First-principles data

lanthanum tantalum oxide LaTaO₄ [P-4m2, no. 115]
functional: PBE
hole eff. mass (directional harmonic avg.): 8.544 m_0

HfGeO₄ [P-4m2, no. 115], on the lattice of HfVO4
functional: revTPSS
remark: doubtful
hole eff. mass (directional harmonic avg.): 1.911 m_0

yttrium gallium aluminum nitride YGaAl₄N₆ [Cm, no. 8], -0.5% biaxial strain in the (001) plane
functional: PBE
remark: doubtful
hole eff. mass (directional harmonic avg.): 3.140 m_0

Ga₃In₂B₃N₈ [Pm, no. 6]
functional: r2SCAN
hole eff. mass (directional harmonic avg.): 0.644 m_0

tin beryllium sulfide SnBeS₂ [Cm, no. 8]
functional: r²SCAN+rVV10
hole eff. mass (directional harmonic avg.): 0.467 m_0

rubidium palladium platinum carbide Rb₄PdPtC₄ [C2/m, no. 12], +3% shear strain between [010] and [100]
functional: PBE
remark: doubtful
hole eff. mass (directional harmonic avg.): 0.516 m_0

AlB₃N₄ [Imm2, no. 44], at 4.5 GPa
functional: LDA
remark: doubtful
hole eff. mass (directional harmonic avg.): 1.095 m_0

β-NaS [P6₃/mmc, no. 194], +3% biaxial strain in the (0001) plane, other dimensions held
functional: PBEsol
remark: doubtful
hole eff. mass (directional harmonic avg.): 0.949 m_0

NaCl-type RbBr, +1.5% biaxial strain in the (110) plane
functional: LDA
hole eff. mass (directional harmonic avg.): 1.241 m_0
E_strain: 1.602 meV atom⁻¹
average in-plane stress (tensile positive): 0.437 GPa

indium aluminum gallium selenide In₃AlGa₂Se₆, 2D sheet, +2.4% biaxial strain in its plane
functional: rVV10
hole eff. mass (directional harmonic avg.): 2.100 m_0
E_strain: 8.454 meV atom⁻¹
mean normal membrane stress (tension positive): 1.568 N/m

VOF3 [P21/c], -1.5% biaxial strain in the (010) plane
functional: PBE+D3(BJ)
remark: doubtful
hole eff. mass (directional harmonic avg.): 6.155 m_0

Ba2ZrHfO6 [Fm-3m]
functional: mBJ
remark: doubtful
hole eff. mass (directional harmonic avg.): 1.481 m_0